Relaxed structures from a DFT study of interstitial N in Mg3CdTe4 (P-43m)

They can include metastable forms and reference structures, such as a clean host or a free molecule. Learned potentials proposed many of the starting structures, and made any amorphous part.

A periodic cell (Cd6Mg18NTe24, charge +1, net moment 2 μB), relaxed in DD-RSH-CAM with forces of up to 0.22 eV/Å left:
49
Lattice="6.4584 -6.4584 6.4584 6.4584 -6.4584 -6.4584 6.4584 12.9167 0" pbc="T T T"
Te 8.083 -4.783 -4.962
Te 11.268 4.817 -4.888
Te 8.154 1.677 -4.805
Mg 9.927 -6.212 -3.479
Mg 6.449 -3.318 -3.274
Mg 9.823 0.068 -3.255
Mg 13.017 3.349 -3.284
Mg 9.687 6.48 -3.326
N 11.288 -4.83 -2.723
Te 8.291 -7.897 -1.791
Te 14.365 -1.833 -1.786
Te 8.126 -1.628 -1.803
Te 4.827 1.63 -1.704
Te 11.366 1.731 -1.691
Te 8.099 4.859 -1.706
Te 11.274 8.066 -1.678
Te 11.23 -4.848 -0.795
Mg 16.122 -3.195 -0.099
Cd 6.488 -0.03 -0.132
Cd 12.956 -0.008 -0.136
Mg 3.217 3.248 -0.132
Mg 16.121 3.246 -0.125
Mg 9.687 3.26 -0.078
Cd 12.936 6.408 -0.106
Cd 6.48 6.487 -0.05
Mg 9.682 9.658 -0.045
Cd 13.313 -6.83 0.307
Mg 9.287 -2.858 0.313
Te 4.869 -1.648 1.529
Te 8.095 1.607 1.514
Te 14.555 1.64 1.521
Te 4.773 4.837 1.521
Te 11.253 -8.16 1.63
Te 11.305 -1.567 1.624
Te 11.288 4.817 1.565
Te 8.1 8.094 1.616
Te 8.023 -4.865 1.665
Mg 6.212 2.994 3.002
Mg 12.916 3.207 3.135
Mg 9.684 -6.481 3.229
Mg 6.319 -3.301 3.217
Mg 12.91 -3.206 3.221
Mg 9.701 0.092 3.186
Mg 9.589 6.335 3.173
Te 8.081 -1.657 4.658
Te 11.289 1.665 4.784
Te 14.554 4.773 4.758
Te 11.189 7.994 4.774
Cd 12.912 6.408 6.378

A periodic cell (Cd6Mg18NTe24, net moment 1 μB), relaxed in DD-RSH-CAM:
49
Lattice="6.4584 -6.4584 6.4584 6.4584 -6.4584 -6.4584 6.4584 12.9167 0" pbc="T T T"
Te 8.146 -4.923 -4.803
Te 11.293 -1.596 -4.828
Te 8.141 1.602 -4.825
Te 11.277 4.831 -4.783
Mg 6.471 -3.307 -3.303
Mg 9.827 -6.457 -3.201
Mg 9.741 0.027 -3.197
Mg 6.525 3.188 -3.243
Mg 9.67 6.487 -3.234
Mg 12.841 3.237 -3.117
Te 8.189 -1.773 -1.75
Te 8.139 -8.08 -1.652
Te 11.428 -4.723 -1.724
Te 4.846 1.617 -1.656
Te 8.042 4.886 -1.656
Te 11.317 -11.255 -1.6
Te 4.813 -4.813 -1.642
Te 1.661 -1.651 -1.639
Te 14.568 -1.516 -1.561
Te 11.108 1.741 -1.471
Cd 6.362 -0.286 -0.278
Cd 12.946 -6.435 -0.067
Mg 9.7 -9.661 0.012
Cd 6.485 -6.449 -0.037
Mg 9.767 -3.306 -0.032
Mg 16.119 -3.176 0.036
Cd 12.847 0.09 0.029
Cd 6.412 6.534 -0.023
Mg 9.64 9.635 0.03
Cd 6.472 12.877 -0.003
Mg 3.284 3.153 0.087
Mg 9.457 3.397 0.214
Te 11.331 -8.085 1.616
Te 8.139 -4.843 1.618
Te 4.838 -1.735 1.628
Te 11.352 -1.72 1.622
Te 14.544 1.682 1.645
N 8.117 2.906 1.645
Te 11.295 4.912 1.662
Te 8.02 8.117 1.7
Te 7.753 0.936 1.932
Mg 6.724 3.409 3.065
Mg 9.708 -6.484 3.21
Mg 6.516 -3.277 3.231
Mg 12.908 3.279 3.213
Mg 9.699 6.526 3.266
Mg 9.864 -0.207 3.364
Te 11.235 1.712 4.8
Te 8.148 -1.742 4.892

A periodic cell (Cd6Mg18NTe24, charge -1), relaxed in DD-RSH-CAM with forces of up to 0.20 eV/Å left:
49
Lattice="6.4584 -6.4584 6.4584 6.4584 -6.4584 -6.4584 6.4584 12.9167 0" pbc="T T T"
Te 11.189 4.841 -4.904
Te 8.038 -4.887 -4.798
Te 11.249 -1.71 -4.814
Mg 12.934 3.314 -3.397
Mg 9.563 -0.04 -3.304
Mg 9.481 6.348 -3.267
Mg 9.744 -6.394 -3.193
Mg 6.484 -3.266 -3.139
Te 14.72 -1.774 -1.911
Te 11.194 1.759 -1.919
Te 8.143 -8.114 -1.711
Te 7.946 4.626 -1.663
Te 11.196 8.011 -1.692
Te 4.717 1.513 -1.598
Te 11.24 -4.702 -1.52
Te 8.232 -1.747 -1.524
Cd 13.152 0.192 -0.733
Cd 6.495 -0.06 -0.054
Cd 6.412 6.382 -0.074
Cd 12.929 6.426 -0.093
Mg 9.792 -9.632 -0.036
Cd 12.911 -6.428 -0.022
Mg 16.082 -3.337 0
Mg 9.618 3.117 -0.015
Mg 3.174 3.155 0.026
Mg 9.671 9.667 -0.035
Mg 9.929 -3.024 0.499
Te 14.621 1.681 1.482
Te 11.338 4.704 1.516
Te 8.085 -4.877 1.603
Te 4.799 -1.648 1.629
Te 8.074 8.046 1.568
Te 11.334 -8.096 1.688
Te 14.373 -4.747 1.703
Te 12.261 -0.701 1.699
Te 8.195 1.396 1.672
N 10.77 -2.186 2.127
Mg 9.811 -0.613 3.044
Mg 9.785 6.41 3.035
Mg 12.339 -3.148 3.055
Mg 6.48 3.067 3.142
Mg 9.588 -6.551 3.236
Mg 6.447 -3.286 3.184
Mg 12.806 2.982 3.174
Te 11.252 8.053 4.745
Te 11.108 1.447 4.791
Te 14.44 4.681 4.764
Te 8.013 -1.734 4.865
Cd 12.889 6.421 6.391

A periodic cell (Cd6Mg18NTe24, charge -2, net moment 1 μB), relaxed in DD-RSH-CAM with forces of up to 0.19 eV/Å left:
49
Lattice="6.4584 -6.4584 6.4584 6.4584 -6.4584 -6.4584 6.4584 12.9167 0" pbc="T T T"
Te 7.773 -4.847 -4.77
Te 11.252 -1.331 -4.758
Te 11.188 4.73 -4.839
Mg 10.072 -6.121 -3.755
Mg 9.658 6.449 -3.28
Mg 6.439 3.214 -3.216
Mg 12.98 3.313 -3.213
Mg 6.414 -3.121 -3.138
Mg 9.59 0.085 -3.113
Te 8.248 -7.958 -1.815
Te 14.416 -1.785 -1.817
Te 17.662 1.595 -1.656
Te 11.25 8.052 -1.671
Te 11.266 -4.806 -1.551
Te 4.818 1.636 -1.628
Te 11.339 1.702 -1.646
Te 8.083 4.836 -1.625
Te 7.979 -1.506 -1.503
Mg 9.635 -9.623 -0.081
Cd 12.945 -6.533 -0.076
Cd 6.594 -6.448 -0.113
Mg 16.021 -3.234 -0.088
Cd 12.957 -0.083 -0.113
Mg 9.654 -3.162 -0.03
Cd 19.243 -0.057 -0.013
Mg 9.792 3.3 -0.016
Cd 6.449 6.551 -0.018
Mg 9.679 9.621 -0.032
Cd 6.226 0.252 0.469
Mg 3.587 2.849 0.621
Te 11.234 -8.093 1.624
Te 8.132 -4.819 1.644
Te 14.503 -4.818 1.627
Te 11.313 -1.634 1.632
Te 14.54 1.632 1.566
Te 11.355 4.923 1.602
Te 4.864 -1.944 1.667
N 4.828 1.632 1.708
Te 8.416 1.636 1.658
Te 8.099 8.112 1.652
Mg 6.116 2.853 2.704
Mg 9.703 -6.449 3.244
Mg 12.921 3.244 3.168
Mg 9.616 6.387 3.237
Mg 9.707 -0.12 3.336
Mg 6.561 -3.287 3.364
Te 11.282 1.688 4.782
Te 14.539 4.816 4.827
Te 8.236 -1.79 4.992

A periodic cell (Cd6Mg18NTe24, charge -3), relaxed in DD-RSH-CAM:
49
Lattice="6.4584 -6.4584 6.4584 6.4584 -6.4584 -6.4584 6.4584 12.9167 0" pbc="T T T"
Te 8.104 1.626 -4.86
Te 7.804 -4.828 -4.767
Te 11.203 -1.406 -4.759
Te 11.19 4.726 -4.837
Mg 10.19 -6.003 -3.747
Mg 9.633 6.424 -3.277
Mg 12.962 3.281 -3.215
Mg 6.407 -3.155 -3.136
Mg 9.58 0.036 -3.118
Te 4.788 1.635 -1.954
Te 8.21 -7.998 -1.804
Te 14.423 -1.781 -1.806
Te 11.304 1.693 -1.654
Te 11.205 8.04 -1.672
Te 17.668 1.557 -1.647
Te 8.06 4.806 -1.635
Te 7.926 -1.501 -1.493
Te 11.25 -4.831 -1.376
Cd 6.537 -6.486 -0.145
Mg 16.047 -3.232 -0.114
Cd 12.953 -0.069 -0.141
Mg 16.074 3.251 -0.107
Cd 12.969 -6.58 -0.031
Mg 9.603 -3.149 0.009
Cd 19.278 -0.044 0.028
Mg 9.75 3.261 0.013
Cd 6.411 6.476 0.022
Mg 9.659 9.617 -0.004
Cd 6.082 0.348 0.358
Mg 3.693 2.702 0.449
Te 11.222 -8.172 1.6
Te 8.036 -4.835 1.603
Te 11.291 -1.577 1.6
N 4.823 1.586 1.568
Te 14.525 1.621 1.574
Te 11.331 4.895 1.605
Te 8.073 8.074 1.646
Te 4.817 -1.958 1.682
Te 8.384 1.637 1.681
Mg 5.951 2.683 2.707
Mg 9.642 -6.492 3.113
Mg 12.912 -3.221 3.112
Mg 12.91 3.234 3.18
Mg 9.61 6.375 3.243
Mg 6.514 -3.285 3.343
Mg 9.682 -0.099 3.327
Te 11.303 1.66 4.796
Te 14.53 4.811 4.82
Te 8.226 -1.813 4.957

A periodic cell (Cd6Mg18NTe24, charge -1), relaxed in HSE06 with forces of up to 0.16 eV/Å left:
49
Lattice="6.4584 -6.4584 6.4584 6.4584 -6.4584 -6.4584 6.4584 12.9167 0" pbc="T T T"
Te 8.183 -4.844 -4.908
Te 8.121 1.705 -4.819
Te 11.341 4.891 -4.804
Mg 6.438 -3.315 -3.399
Mg 9.893 -6.348 -3.266
Mg 9.812 0.042 -3.305
Mg 9.631 6.394 -3.195
Mg 12.892 3.267 -3.14
Te 8.178 -1.759 -1.918
Te 4.656 1.77 -1.909
Te 8.176 -8.007 -1.687
Te 11.434 -4.63 -1.661
Te 11.237 8.109 -1.705
Te 14.651 -1.505 -1.59
Te 11.148 1.746 -1.522
Te 8.133 4.706 -1.517
Cd 6.226 -0.19 -0.737
Cd 6.448 -6.426 -0.092
Cd 12.963 -6.382 -0.075
Cd 12.878 0.063 -0.052
Mg 9.703 -9.667 -0.035
Mg 16.2 -3.154 0.025
Mg 9.758 -3.118 -0.015
Mg 3.292 3.338 0
Cd 6.466 6.426 -0.02
Mg 9.581 9.631 -0.039
Mg 9.449 3.028 0.498
Te 8.034 -4.706 1.512
Te 4.758 -1.678 1.478
Te 11.306 -8.042 1.561
Te 14.572 1.645 1.625
Te 11.297 4.883 1.596
Te 11.183 -1.393 1.67
Te 7.101 0.688 1.705
Te 5.004 4.751 1.7
Te 8.039 8.092 1.685
N 8.603 2.185 2.127
Mg 9.589 -6.412 3.033
Mg 9.567 0.612 3.047
Mg 12.897 -3.067 3.141
Mg 7.033 3.151 3.058
Mg 6.57 -2.983 3.175
Mg 12.926 3.286 3.184
Mg 9.788 6.55 3.237
Te 8.118 -8.049 4.751
Te 4.94 -4.685 4.77
Te 8.264 -1.442 4.792
Te 11.369 1.728 4.873
Cd 6.486 -6.421 6.392

A periodic cell (Cd6Mg18NTe24, net moment 1 μB), relaxed in DD-RSH-CAM:
49
Lattice="6.4584 -6.4584 6.4584 6.4584 -6.4584 -6.4584 6.4584 12.9167 0" pbc="T T T"
Te 8.098 -4.83 -4.783
Te 11.234 -1.602 -4.824
Te 8.082 1.596 -4.828
Te 11.229 4.924 -4.802
Mg 12.903 3.307 -3.303
Mg 9.705 -6.486 -3.234
Mg 12.85 -3.188 -3.243
Mg 9.634 -0.026 -3.197
Mg 9.548 6.458 -3.201
Mg 6.534 -3.237 -3.118
Te 11.333 -4.886 -1.656
Te 14.529 -1.617 -1.657
Te 11.187 1.772 -1.75
Te 7.947 4.723 -1.724
Te 11.236 8.08 -1.652
Te 8.104 -8.103 -1.642
Te 4.806 1.516 -1.56
Te 17.714 1.65 -1.639
Te 8.059 11.255 -1.6
Te 8.267 -1.742 -1.472
Cd 13.013 0.286 -0.278
Cd 6.43 6.435 -0.067
Cd 12.904 -12.877 -0.003
Mg 9.735 -9.635 0.03
Cd 12.963 -6.534 -0.023
Cd 6.529 -0.09 0.029
Mg 3.256 3.176 0.036
Mg 9.608 3.306 -0.032
Cd 12.891 6.448 -0.037
Mg 9.675 9.661 0.012
Mg 16.092 -3.153 0.087
Mg 9.918 -3.397 0.214
N 11.258 -2.906 1.645
Te 4.831 -1.682 1.645
Te 8.022 1.72 1.622
Te 14.537 1.735 1.628
Te 11.236 4.843 1.618
Te 8.044 8.086 1.616
Te 11.355 -8.117 1.7
Te 8.08 -4.911 1.662
Te 11.622 -0.935 1.932
Mg 12.651 -3.409 3.065
Mg 6.467 -3.279 3.213
Mg 12.858 3.277 3.231
Mg 9.667 6.485 3.21
Mg 9.676 -6.525 3.266
Mg 9.511 0.207 3.364
Te 8.14 -1.712 4.8
Te 11.227 1.742 4.892

A periodic cell (Cd6Mg18NTe24, atomic moments summing to 0.6 μB), relaxed in r2SCAN+rVV10 with forces of up to 0.11 eV/Å left:
49
Lattice="6.4584 -6.4584 6.4584 6.4584 -6.4584 -6.4584 6.4584 12.9167 0" pbc="T T T"
Te 8.086 -4.82 -4.782
Te 11.233 -1.586 -4.842
Te 8.068 1.607 -4.806
Te 11.226 4.944 -4.802
Mg 12.842 -3.181 -3.255
Mg 12.906 3.319 -3.318
Mg 9.692 -6.494 -3.248
Mg 9.622 -0.03 -3.198
Mg 9.559 6.461 -3.18
Mg 6.527 -3.231 -3.108
Te 11.171 1.796 -1.785
Te 11.349 -4.92 -1.688
Te 7.945 4.716 -1.743
Te 11.262 -11.259 -1.634
Te 14.519 -1.627 -1.639
Te 14.563 4.809 -1.637
Te 11.251 8.072 -1.633
Te 8.071 11.265 -1.601
Te 8.274 -1.754 -1.47
Te 4.828 1.515 -1.526
Cd 13.003 0.31 -0.306
Cd 6.453 6.424 -0.082
Cd 12.91 -12.874 -0.002
Mg 9.734 -9.636 0.041
Cd 12.984 -6.535 -0.025
Cd 6.538 -0.113 0.029
Mg 3.254 3.176 0.04
Mg 9.599 3.3 -0.033
Cd 12.899 6.435 -0.017
Mg 9.668 9.652 0.012
Mg 16.084 -3.151 0.105
Mg 9.932 -3.425 0.179
N 11.239 -2.923 1.627
Te 4.823 -1.682 1.634
Te 8.031 1.702 1.63
Te 14.524 1.71 1.636
Te 11.223 4.839 1.621
Te 8.04 8.076 1.621
Te 11.365 -8.103 1.701
Te 8.08 -4.912 1.668
Te 11.594 -0.935 1.867
Mg 12.618 -3.392 3.079
Mg 6.462 -3.267 3.203
Mg 12.864 3.291 3.231
Mg 9.66 6.482 3.228
Mg 9.696 -6.506 3.279
Mg 9.527 0.222 3.41
Te 8.149 -1.72 4.795
Te 11.25 1.758 4.914

A periodic cell (Cd6Mg18NTe24, charge -2, atomic moments summing to 0.7 μB), relaxed in r2SCAN+rVV10 with forces of up to 0.15 eV/Å left:
49
Lattice="6.4584 -6.4584 6.4584 6.4584 -6.4584 -6.4584 6.4584 12.9167 0" pbc="T T T"
Te 11.297 4.829 -4.901
Te 8.059 -4.829 -4.829
Te 11.243 -1.64 -4.818
Te 8.138 1.63 -4.838
Mg 12.911 3.214 -3.293
Mg 9.717 6.467 -3.281
Mg 6.474 -3.218 -3.218
Mg 9.679 -0.003 -3.216
Mg 9.667 -6.336 -3.118
Mg 12.816 -3.164 -3.091
Mg 6.5 3.119 -3.14
Te 14.545 4.773 -1.675
Te 8.124 4.863 -1.667
Te 4.844 -4.846 -1.617
Te 8.1 -1.635 -1.641
Te 14.63 -1.582 -1.65
Te 11.302 1.638 -1.623
Te 11.135 -4.657 -1.459
Te 4.949 1.493 -1.494
Mg 9.815 -9.675 -0.09
Cd 12.883 -6.375 -0.079
Mg 16.194 -3.293 -0.082
Cd 6.323 6.44 -0.109
Cd 13.054 0.057 -0.008
Mg 3.267 3.156 -0.03
Mg 9.697 3.296 -0.034
Cd 12.932 6.357 -0.015
Mg 9.583 9.613 -0.019
Cd 6.699 -0.262 0.471
Mg 9.32 -2.84 0.621
Te 11.34 -8.089 1.624
Te 14.648 1.728 1.61
Te 11.28 4.807 1.645
Te 8.011 7.99 1.593
Te 8.119 -5.13 1.697
Te 4.494 -1.634 1.656
N 8.083 -1.626 1.721
Te 11.604 -1.611 1.682
Te 8.044 1.95 1.665
Mg 6.793 -2.854 2.709
Mg 9.305 -0.329 2.708
Mg 12.849 3.138 3.239
Mg 9.76 6.533 3.229
Mg 9.782 -6.543 3.344
Te 4.965 -4.676 4.643
Te 11.128 1.488 4.653
Te 14.486 4.752 4.812
Te 8.108 -1.645 4.917
Cd 6.421 -6.378 6.344
